First-principles data

crystal	space group	case	theory	remark	result
MgCd2Se3	Imm2	(010) facet, 6.4 Å slab	r²SCAN	-	ionization energy 6.15 eV
HfZr2Ti3Sn3	Amm2	-	MS-B86bl	-	V/N 20.6 Å3/atom
Cd3ZnSe2Te2	Pm	S substituting for Se (next to 3 Cd and 1 Zn), 1 in 8	HSE06	doubtful: it includes the strain energy of another functional's geometry	ΔE_sub 0.03 eV
YZrGe	I4/mmm	As dopant on a Ge site, on 1 of 10 sublattice sites	GAM	-	DOS near EF (about ±0.4 eV) 1.047 states/eV per atom
Cr2TiO4	C2/c	neutral Ti on the Cr site, 28-atom host supercell	BEEF-vdW	-	total spin magnetic moment of the cell 2 μB; largest single-site spin moment (m_max) 3.415 μB
NbVCo2Ge2	Pm	-	HSE06	-	calculated largest energy gap near the Fermi level 1.541 eV; calculated HOMO-LUMO gap 1.541 eV
Ca2Cu3ZnGe4	P-4m2	neutral Ge on the Cu site (5-fold site), 30-atom host supercell	PBEsol	-	DOS near EF (about ±0.4 eV) 0.299 states/eV per atom
In2AlF6	C2/m	(010) facet, 10.8 Å slab	HSE06	-	DOS near EF (about ±0.2 eV) 0.046 states/eV per atom
Ti2CrCo	P4/mmm	(110) facet, 10.4 Å slab	PBEsol	-	surface energy 2.53 J/m²
Fr2CrSe2	Ibam	Li dopant on a Cr site, on 1 of 6 sublattice sites	PBEsol	-	cell parameter a 7.465 Å; b-axis lattice constant 14.49 Å; c-axis lattice parameter 6.710 Å; ⟨d⟩ from the doped site to its 4 NNs 2.627 Å; relative change in mean atomic volume -0.162 %
ZrNiCuAl	P-6m2	(11-20) facet, 10.3 Å slab	r²SCAN	-	DOS near EF (about ±0.2 eV) 0.680 states/eV per atom
HfAuAg	P4/mmm	(110) facet, 7.5 Å slab	HSE06	-	workfunction 4.44 eV